First-principles data

1. Rb2Ag2ZrSe2Te2 (C2), neutral selenium-site vacancy, 36-atom cell, from the pure elements: r²SCAN+D3(BJ)-ATM (remark: doubtful: it includes the strain energy of another functional's geometry) E_f 3.58 eV
2. ferroelectric LiNbO3 (R3c), Si substituting for Li, 25% Si: HSE06 theoretical width of the largest electronic gap close to E_F 3.337 eV, theoretical highest occupied to lowest unoccupied eigenvalue gap 0.894 eV, M_tot per cell 3 μB, maximum site-projected spin moment 1.099 μB; vs observed: undoped LiNbO3 (R3c): band gap 4.0 eV (approximate value)
3. beta′-molybdic oxide, zirconium-on-molybdenum substitution (site 2 of 2), 1 in 8: r²SCAN+rVV10 (remark: doubtful: it includes the strain energy of another functional's geometry) substitution energy -0.02 eV
4. TiPtO4 (I4_1md), (100)-oriented surface, 9.7 Å film: r²SCAN+D3(BJ) work function 6.93 eV
5. Hf3MnN (Cmcm), (110) surface, 6.2 Å film: PET-OMat-S (machine-learned potential) surface energy σ 1.81 J m⁻²
6. Ba4Bi2O (P2_1/m), neutral bismuth-site vacancy (8-fold site), 28-atom cell: HSE06 (remark: doubtful: the result may have an error that comes from the set-up or the analysis) maximum site-projected spin moment 0.021 μB
7. In2PAs (P4/mmm), antimony-on-arsenic substitution, 1 in 8: r2SCAN mean density of states in a window of roughly ±0.4 eV centred on E_F 0.493 states/eV per atom
8. Ga4Al2P3Sb3 (Cm), germanium-on-aluminum substitution (next to 2 P and 2 Sb), 1 in 6: LDA (remark: doubtful: it includes the strain energy of another functional's geometry) substitution energy 1.35 eV
9. TiRh2Si (I4/mmm), (100)-oriented surface, 7.8 Å film: r²SCAN+SOC (remark: doubtful: it includes the strain energy of another functional's geometry) surface energy σ 2.31 J m⁻²
10. In6NP4As (P3m1), Ge substituting for In (site 2 of 6), 1 in 18: r²SCAN+D3(BJ)-ATM (remark: doubtful) substitution energy 1.03 eV
11. Cs2K2HgSb2 (R-3m), (11-20) surface, 15.2 Å film: PBEsol ionization potential (IP) 2.90 eV
12. Sr2La3ScSn2O12 (R3): HLE16 (remark: doubtful) hole effective mass m_h* harmonically averaged over directions 3.554 m₀
13. InGeTe (R-3m), freestanding sheet, 2 layers: HSE12 electron affinity 4.70 eV
14. RaBiO2I (Cmcm), tellurium-on-iodine substitution, 1 in 8: HSE06 theoretical width of the largest electronic gap close to E_F 2.097 eV, theoretical highest occupied to lowest unoccupied eigenvalue gap 1.247 eV, M_tot per cell 1 μB
15. Mn2AlSi (P4/mmm): PET-OMat-S (machine-learned potential) lowest q = 0 optical phonon frequency ν_opt (minus sign if imaginary) 188.5 cm⁻¹
16. NbVSb4 (Cm): r2SCAN a 10.16 Å, b-axis lattice constant 3.646 Å, lattice parameter c 8.240 Å, theoretical density 7.963 g/cm3, mean nearest-neighbour distance 2.808 Å, conventional unit-cell parameter β 120.5 degrees